DFT results

compound, symmetry, theory, result
Sb2TeSe2, #160, r2SCAN+rVV10, magnetic moment 0.00 μB/atom
barium strontium germanide (BaSrGe2), #59, DFT-r2SCAN, heat of formation -0.72 eV per atom